DFT results

formula	system	functional	remark	result
Si₀.₅Ge₀.₅(100) with every Si–Ge dimer saturated by OH (on Si) and H (on Ge), adjacent dimers in a row oppositely oriented	Hf atom (in Cl3Hf; bonded to 3 Cl, and to O of the surface) of the adsorbed product of the step O-H* + HfCl4 → O-HfCl3* + HCl, coverage 0.82 per nm²	r²SCAN ΔSCF on r²SCAN+rVV10 geometries	not checked against measurements; one random arrangement of the alloy; the product may have lower forms; less sure, as electrons probably drifted into a level that the hole pulls down; less sure for a transition metal in a compound	XPS chemical shift of Hf 4f7/2 vs. Hf bonded to 4 Cl in HfCl₄(g) -2.36 eV; final-state relaxation contribution to the Hf 4f7/2 chemical shift from hafnium bonded to 4 chlorine atoms in the free HfCl₄ molecule -1.68 eV
gaseous AlMe(NCO)	name: (isocyanato)(methyl)aluminium	ωB97M-V//ωB97X-D3(BJ)	-	Al 3s character of the vertically ionized orbital 36 %; Al 3p character of the vertically ionized orbital 31 %; C 2p character of the vertically ionized orbital 14 %; residual weight of the vertically ionized orbital after projecting out the occupied free-atom shells 6 %; rms radius of the orbital vacated by ionization without geometry relaxation 1.9 Å
thermal ALD Mo on Mo(110), pulse sequence MoBr₄ → HI → H₂	doses: 10 Pa for 2 s then 100 Pa for 10 s then 100 Pa for 10 s, with 5 s purges	a mean-field microkinetic model on RPBE//rev-vdW-DF2 (worse than guessing on published processes)	this model missed its lab check; near this end, etching may be this functional's error	ALD process window, max. temperature (50–400 °C scanned) 375 °C
lone Cu adatom at a step of Al(100) whose edge runs along a close-packed row	-	transition-state theory on PBEsol with r²SCAN+rVV10's prefactor	the same calculation in r2SCAN+rVV10 missed its lab check on barriers	periphery-diffusion hopping rate per path along the foot of the step at 25 °C 140 s⁻¹; periphery-diffusion hopping rate per path along the foot of the step at 100 °C 18000 s⁻¹; periphery-diffusion hopping rate per path along the foot of the step at 250 °C 4.8e+06 s⁻¹; periphery-diffusion hopping rate per path along the foot of the step at 400 °C 1.1e+08 s⁻¹
shorted FeCAP made of (001)-oriented Pca21 Hf₀.₅Zr₀.₅O₂ and W(110) electrodes	8 cation planes thick, ordered alloy, bcc W strained to fit the film, abrupt single-domain model, polarization counted from cubic fluorite, with 1/2 F added for each outermost cation at its top interface, polarized away from the top interface	LDA on r²SCAN+rVV10 geometries	not checked against measurements; includes any change in the interface's reconstruction	energy change from the stoichiometric interface (relative to F2 at 0 K, uncorrected) -3.97 eV per F added
SiHMe3 adsorbed on α-cristobalite SiO2(101) with 4.9 single silanols per nm²	coverage 0.61 per nm², intact	HSE06-D3//r²SCAN+rVV10	the same calculation in r2SCAN+rVV10 missed its lab check	adsorption energy E_ads (negative = exothermic) -0.49 eV
Cl⁻ + CBrI⁺ ion-pair channel of gas-phase CClBrI under electron impact	-	B2GP-PLYP-D3(BJ)//ωB97X-D3(BJ)	not checked against measurements	minimum energy thermochemically required for the reaction at 0 K 7.85 eV
the reaction CH2CHCHO* + O* → CHCHCHO* + OH* on Cu(111)	-	RPBE//rev-vdW-DF2	-	activation energy relative to the separately adsorbed reactants 0.94 eV